| compound | symmetry | case | functional | remark | result |
|---|---|---|---|---|---|
| Ca4MnSi3 | I4/mcm | - | r²SCAN | - | largest atomic magnetic moment 4.26 μ_B; volume magnetization μ0M 0.00 T; magnitude of the spin polarisation of the Fermi-level density of states 0.00 %; energy of the lowest non-ferromagnetic order relative to the ferromagnetic state -30 meV per magnetic atom |
| Sc3O4F | #12 | - | r²SCAN | - | formation energy -3.90 eV atom⁻¹ |
| TiRhSi | #62 | - | r²SCAN | - | V/N 14.3 Å3/atom |
| CsKSi2 | #142 | - | HSE | - | computed smallest valence-to-conduction band separation at the same k-point 1.78 eV; computed electronic band gap Eg with SOC included 1.61 eV |
| Ni(NO3)2 (nickel nitrate) | #2 | (10-1) surface | r2SCAN+U+rVV10 | - | surface energy γ 0.33 J/m2 |
| NiGaSb | F-43m | (331) surface, no spin | r²SCAN | - | surface energy γ 0.78 J/m2 |
| Li2Cr2O7 (lithium dichromate) | #2 | - | HSE | - | computed smallest valence-to-conduction band separation at the same k-point 3.70 eV |
| Pd6In2B (0001) | #186 | - | GGA-PBEsol | - | surface energy γ 1.34 J/m2 |
| V5NiRh2 (210) | #115 | - | r²SCAN | - | work function 4.18 eV |
| Tl2Cd5Te8 | #119 | - | r2SCAN+rVV10 | - | V/N 35.3 Å3/atom |
| NaLaTa2O7 | Imma | (301) surface | GGA-PBEsol | may be polar | surface energy γ 1.26 J/m2 |
| Na2Tb3Mg2B4 | P-3m1 | - | r2SCAN+rVV10 | - | formation energy -0.32 eV atom⁻¹ |
| Hg5CdZn2S8 | #111 | - | r²SCAN | - | total magnetic moment per atom 0.00 μB/atom |
| MgTe | Fm-3m | (100) surface | r²SCAN | - | surface energy γ 0.28 J/m2 |
| KCuIn2S4 | #160 | - | HSE | - | computed E_gap 1.32 eV |
| HfMo2O6 | #14 | - | r2SCAN+U | - | largest atomic magnetic moment 1.16 μ_B; volume magnetization μ0M 0.43 T; energy of the lowest non-ferromagnetic order relative to the ferromagnetic state 22 meV per magnetic atom |